Computed values

formula, symmetry, system, functional, remark, surface energy γ [J/m^2]
rubidium hydrogen sulfide(0 1 0) surface, P21/m, film thickness 15.1 Å, r²SCAN+D3(BJ), -, 0.29
NbPt3Al2(1 1 0) surface, P4/mmm, film thickness 8.0 Å, r²SCAN+SOC, doubtful: it includes the strain energy of another functional's geometry, 1.86
Ti3MoN2(1 0 0) surface, C2/m, film thickness 4.2 Å, r²SCAN, -, 1.68
Bi2Ge2O7(1 1 0) surface, C2/m, film thickness 5.7 Å, r²SCAN, -, 0.70
K4CdBi2(11-20) surface, R-3m, film thickness 6.1 Å, r²SCAN, -, 0.22
K2AlF6(10-10) surface, P-3m1, film thickness 9.7 Å, r²SCAN, -, 0.27
Rh3Ga(1 1 1) surface, Pm-3m, film thickness 6.6 Å, PBEsol, -, 1.75
BeHgZnTe3(0 1 0) surface, Imm2, film thickness 8.5 Å, TPSS, doubtful: it includes the strain energy of another functional's geometry, 0.18
In2AsBi(1 1 0) surface, I-42d, film thickness 9.2 Å, r²SCAN+D3(BJ), doubtful: it includes the strain energy of another functional's geometry, 0.52
Ag3Zn3In(0001) surface, P63/m, film thickness 9.3 Å, PBEsol, -, 0.84
Sc3Zn4Si2(10-10) surface, P-62m, film thickness 5.6 Å, HISS, doubtful: it includes the strain energy of another functional's geometry, 1.70
Hf3Fe2Cu, P4/mmm, "(110) surface, 6.6 Å film", SevenNet-0 (machine-learned potential), -, 1.86
yttrium hexaboride(1 1 0) surface, Pm-3m, film thickness 8.6 Å, MACE-MPA-0 (machine-learned potential), -, 2.16
Ag2GaBS4(1 0 0) surface, I-4, film thickness 13.7 Å, r²SCAN, -, 0.73
HfTi2C(1 0 0) surface, Cmmm, film thickness 9.2 Å, PET-MAD-S 1.6 (machine-learned potential), -, 2.10
Na3BrI2(1 1 0) surface, I4/mmm, film thickness 9.4 Å, r²SCAN-L, doubtful: it includes the strain energy of another functional's geometry, 0.12